Cs2NaFeF6 (space group Fm-3m)
functional: HSE06 hybrid DFT
bulk modulus: 37 GPa

Ti₅W₃C₂N₂ (space group No. 5)
functional: PET-OMat-S (machine-learned potential)
bulk modulus: 197 GPa

K₂CdSnI₆ (space group No. 146)
functional: PET-OMAD-S (machine-learned potential)
bulk modulus: 19 GPa

FePtPd₂ (space group No. 156)
functional: EAM (force field)
bulk modulus: 205 GPa

SmMnGe (space group No. 129)
functional: PET-OMat-S (machine-learned potential)
bulk modulus: 74 GPa

Mn2Mo2Cr3Ru (space group Pmmm)
functional: DFT (PBEsol)
remark: doubtful
bulk modulus: 201 GPa

Lu₄NO₃ (space group No. 221), on the lattice of Sc4NO3
functional: GAM
bulk modulus: 312 GPa

Ca₂MnO₃Br (space group No. 129)
functional: rVV10
remark: not the ground state
bulk modulus: 57 GPa

RbBe₄As₃ (space group No. 123), on the lattice of CsBe4As3
functional: DFT (PBEsol)
bulk modulus: 40 GPa

Mg2HgCdTe4 (space group P3m1)
functional: SevenNet-0 (machine-learned potential)
bulk modulus: 36 GPa

SrNiGa₆ (space group No. 123)
functional: DFT (PBEsol)
bulk modulus: 75 GPa

InAl₄P₄N (space group No. 44)
functional: GFN1-xTB (tight binding)
bulk modulus: 72 GPa

Pt2Cu4Al9 (space group P-3m1)
functional: SevenNet-0 (machine-learned potential)
bulk modulus: 118 GPa

CoCr₂TiSe₆ (space group No. 146)
functional: PET-OMat-S (machine-learned potential)
bulk modulus: 71 GPa

In₃ScO₆ (space group No. 148), on the lattice of Y3ScO6
functional: DFT (PBEsol)
bulk modulus: 110 GPa

InGaAlSb₃ (space group No. 156)
functional: DFT (PBEsol)
bulk modulus: 48 GPa

Ba₄SbTe₂F (space group No. 139)
functional: DFT (PBEsol)
bulk modulus: 28 GPa

FeRh2Al3 (space group P4/mmm)
functional: DFT (PBEsol)
bulk modulus: 207 GPa

CuAgSb₂O₄ (space group No. 1)
functional: MACE-MPA-0 (machine-learned potential)
bulk modulus: 48 GPa

RuNiAl₂ (space group No. 123)
functional: DFT (PBEsol)
bulk modulus: 192 GPa

Cd2AuZn3 (space group R-3m)
functional: PET-OMat-S (machine-learned potential)
bulk modulus: 73 GPa

HfH₂S₂ (space group No. 12), on the lattice of HfH2Se2
functional: r2SCAN+D3(BJ)
bulk modulus: 13 GPa

ZrTaGeSn (space group No. 156)
functional: PET-MAD-S 1.6 (machine-learned potential)
bulk modulus: 121 GPa

Cd₅Cu (space group No. 65)
functional: PET-OMAD-S (machine-learned potential)
bulk modulus: 69 GPa